Calculated properties

| crystal | symmetry | system | theory | remark | formation enthalpy [eV] |
|---|---|---|---|---|---|
| tetragonal Ta₃Mo | P4/nmm | neutral Ta vacancy (V_{Ta}) (next to 4 Mo and 10 Ta), Ta-rich environment, 32 atoms per supercell | r2SCAN+SOC | - | 4.18 |
| Ca4LuB3O10 | Cm | neutral O vacancy (site 5 of 6), 36-atom cell, from the pure elements | r²SCAN | - | 6.65 |
| rhombohedral MgCd₃Zn₂O₆ | R3 | neutral O vacancy (V_{O}) (site 4 of 4), pure-element reservoirs, 24-atom supercell | MS1 | doubtful: it includes the strain energy of another functional's geometry | 2.39 |
| trigonal Hf₃Zr₂Se₆Te₄ | P3m1 | neutral Se on the Te site (Se_{Te}) (site 1 of 4), pure-element reservoirs, 45-atom supercell | r2SCAN+D3(BJ) | - | -0.87 |
| ZrRh8Sb2 | Immm | neutral Zr interstitial, 33-atom cell, from the pure elements | r²SCAN | - | -2.88 |
| tetragonal Ga₂Se₃ | I4₁md | neutral Se vacancy (V_{Se}) (3-fold site), Ga-rich environment, 40 atoms per supercell | DFT-LDA | doubtful: it includes the strain energy of another functional's geometry | 1.42 |
| BaPdSn3 | I4mm | neutral Sn vacancy (8-fold site), 25-atom cell, from the pure elements | GGA-PBEsol | - | 1.79 |
| tetragonal V₃Cr₅ | P4/mmm | neutral Cr vacancy (Vac_{Cr}) (next to 9 Cr and 5 V), Cr-rich environment, 32 atoms per supercell | DFT-LDA | doubtful: it includes the strain energy of another functional's geometry | 3.74 |
| tetragonal Sc₂HfIr₉ | P4/mmm | neutral Ir on the Sc site (Ir_{Sc}), pure-element reservoirs, 24-atom supercell | GGA-PBEsol | - | 2.01 |
| orthorhombic Ag₃GeS₄ | Pmn2₁ | neutral Ge vacancy (V_{Ge}), pure-element reservoirs, 32-atom supercell | MACE-MPA-0 (machine-learned potential) | - | 1.20 |
| Sr4SnO6 | R-3c | neutral Sr vacancy (6-fold site), 44-atom cell, from the pure elements | r2SCAN+rVV10 | doubtful: it includes the strain energy of another functional's geometry | 8.02 |
| Zr4GaAl | P4/mcc | neutral Ga vacancy, 24-atom cell, from the pure elements | WC | doubtful: it includes the strain energy of another functional's geometry | 2.82 |
| rhombohedral K₃CuC₄N₄ | R3c | neutral interstitial K (Kᵢ), pure-element reservoirs, 48-atom supercell | SevenNet-0 (machine-learned potential) | - | -0.56 |
| tetragonal Mn₂FeInN | P4/mmm | neutral Fe vacancy (V_{Fe}), pure-element reservoirs, 30-atom supercell | r²SCAN | - | 0.20 |
| tetragonal Rh₄CuZn₃ | I4/mmm | neutral Rh on the Cu site (Rh_{Cu}), pure-element reservoirs, 32-atom supercell | r²SCAN | - | 0.12 |
| Hf4NbN4 | I4/m | neutral Nb-on-Hf antisite, 36-atom cell, from the pure elements | HSE | doubtful: it includes the strain energy of another functional's geometry | 1.00 |
| tetragonal SnSi₇Ge₈ | P4̄2m | neutral Si vacancy (V_{Si}) (site 4 of 4), pure-element reservoirs, 32-atom supercell | GGA-PBEsol | - | 2.37 |
| monoclinic CsAgPSe₃ | P2₁/c | neutral Li in an interstitial position (Liᵢ), pure-element reservoirs, 24-atom supercell | HSE | doubtful: it includes the strain energy of another functional's geometry | 0.11 |
| monoclinic TaNbCo₂Cu₂ | Cm | neutral Cu vacancy (V_{Cu}) (next to 1 Co and 5 Cu), pure-element reservoirs, 36-atom supercell | r2SCAN+rVV10 | - | 1.54 |
| tetragonal Sr₂LaMn₂O₇ | I4mm | neutral O vacancy (V_{O}) (site 2 of 5), pure-element reservoirs, 48-atom supercell | WC | doubtful: it includes the strain energy of another functional's geometry | 3.61 |
| V3Sn | P4/mmm | neutral V-on-Sn antisite, 32-atom cell, V-rich | GGA-PBEsol | - | 0.18 |
| monoclinic PbN₃Cl | P2₁/m | neutral N vacancy (V_{N}) (site 3 of 3), pure-element reservoirs, 40-atom supercell | r2SCAN+rVV10 | - | 0.33 |
| triclinic Pb₅ZnS₅Te | P1 | neutral H in an interstitial position (Hᵢ), pure-element reservoirs, 24-atom supercell | GGA-PBEsol | - | 0.72 |
| tetragonal La₂Ir₄InAs₃ | P4̄m2 | neutral interstitial As (Asᵢ), pure-element reservoirs, 30-atom supercell | PET-OMat-S (machine-learned potential) | - | 1.14 |